Crystal & Symmetry & Case & Method & Remark & Result & observed \\
\hline
orthorhombic Fe$_{2}$AsSb & #38 & +3% (001) biaxial strain & DFT (r2SCAN) & - & average DOS within approximately ±0.4 eV of the Fermi level 0.713 states/eV per atom; spin polarisation near the Fermi level -38.42 %; maximum atom-resolved spin moment 2.304 Bohr magnetons & - \\
rhombohedral ReSSe & #160 & - & RPBE & - & average DOS within approximately ±0.2 eV of the Fermi level 0.689 states/eV per atom; mean magnitude of the group velocity on the Fermi surface 3.530 10⁵ m/s & - \\
ilmenite-type manganese(II) titanate & - & - & DFT (PBE) & - & lattice constant a 5.142 Å; lattice parameter c 14.33 Å; theoretical density 4.579 g/cm3; avg. NN distance r$_{NN}$ 1.934 Å; d$_{min}$(Ti–first shell) 1.894 Å; maximum first-shell bond length around titanium 2.117 Å & a = 5.155, c = 14.18 Å (pyrophanite, ilmenite type, 298 K, X-ray diffraction), density = 4.603 g/cm³ (pyrophanite (ilmenite type), from unit cell) \\
tetragonal SrZrO$_{2}$Te & #123 & - & MACE-MPA-0 (machine-learned potential) & without LO-TO splitting & ω$_{max}$(Γ) 285 cm-1 & - \\
tetragonal Sr$_{2}$HfSnO$_{6}$ & #83 & - & MACE-MPA-0 (machine-learned potential) & - & elastic tensor component C$_{44}$ 87.94 GPa; Poisson's ratio (Hill) 0.243; isotropic aggregate V$_{P}$ 6.220 km s⁻¹; speed of sound (shear waves, polycrystal) 3.622 km s⁻¹; θ$_{D}$^el 498.6 K & - \\
orthorhombic W$_{2}$MoSi$_{6}$ & #21 & -1.2% (010) biaxial strain & DFT-LDA & - & strain energy per atom 6.601 meV atom⁻¹; average in-plane normal stress (+ tensile, − compressive) -6.735 GPa & - \\
1T-platinum(IV) selenide & #164 & - & rev-vdW-DF2 & - & average DOS within approximately ±0.2 eV of the Fermi level 0.203 states/eV per atom & - \\
tetragonal Sr$_{3}$Hf$_{2}$ZrO$_{9}$ & #123 & - & DFT (PBE) & - & lattice constant a 4.150 Å; lattice parameter c 12.45 Å; theoretical density 6.619 g/cm3; avg. NN distance r$_{NN}$ 2.243 Å & - \\